- one Pt-for-Al substitution 5.4 Å deep in Al3Ti(110) with Al termination: r²SCAN+rVV10 on rescaled rev-vdW-DF2 geometries (remark: the same calculation in rev-vdW-DF2 missed its lab check on pure metals) substitution energy (Pt taken from solid Pt, Al returned to solid Al) -0.83 eV
- self-trapped holes (a peroxide at charge +2) in amorphous In-Ga oxide (In:Ga = 1:1), on atoms within a few Å of an O site at the top of the valence band, originally bonded to Ga at 1.91 Å, In at 2.04 Å, In at 2.13 Å: DD-PBE0 (remark: a learned potential made the glass; not checked against measurements, and a related check on crystals missed; a single hole may be bound too weakly; one site in one model) effective correlation energy U -0.21 eV
- polar o-HfO2 with 3.12% of the cations replaced by Co and 1.56% of the O sites left vacant as compensation, no applied stress, one SQS realization with cell contents Hf31CoO63: r2SCAN mean static permittivity (at fixed strain) 21.5, static permittivity along the long axis a (at fixed strain) 19.1, static permittivity along b (at fixed strain) 22.9, static permittivity along the polar axis c (at fixed strain) 22.3
- 1T-hafnium disulfide [P-3m1], P interstitial (P_i): r²SCAN+rVV10 with HSE06 band edges (remark: a lower state may be missing; the guest may have taken a host atom's site) transition level above valence band (+3/-1) 1.47 eV, transition level below conduction band (+3/-1) 0.38 eV
- elementary step COH* → OH* + C* on RuAl(100) with Al termination: harmonic transition-state theory on rev-vdW-DF2 (remark: this method missed its lab check on barriers) log10 of the forward rate constant in s⁻¹ (200 °C) 12.8, log10 of the forward rate constant in s⁻¹ (300 °C) 12.9, log10 of the forward rate constant in s⁻¹ (400 °C) 12.9, log10 of the backward rate constant in s⁻¹ (300 °C, per site at unit coverages) -0.1
- bare Ru(0001) following chlorine adsorption, 7.9 × 10¹⁴ cm⁻² Cl added, removal of one surface atom as RuCl4(g), A = 0.76 nm² per surface cell: r²SCAN+rVV10 (remark: not checked against measurements; an upper bound) removal energy (at the easiest site found, with any ligands taken from the surface) 8.84 eV
- aluminum nitride, substitutional Zr on the Al site (ZrAl), lowest-energy configuration for each charge state: r2SCAN (remark: not checked against measurements) transition level above valence band (0/-1) 4.64 eV, pressure coefficient of the transition level's height above the valence band (0/-1) 8 meV/GPa, pressure coefficient of the transition level's depth below the conduction band (0/-1) 34 meV/GPa
- silicon, substitutional Te atom (TeSi), at the chemical-potential limit giving the lowest formation energy, Δμ(Te) = -0.21 eV, Δμ(Si) = 0 eV (elemental references): r²SCAN with HSE06 band edges (remark: not checked against measurements) formation energy with Fermi level at valence band top (charge +2) 0.84 eV, formation energy with Fermi level at valence band top (charge +1) 1.48 eV, formation energy with Fermi level at valence band top (charge 0) 2.42 eV, formation energy with Fermi level in mid gap 1.98 eV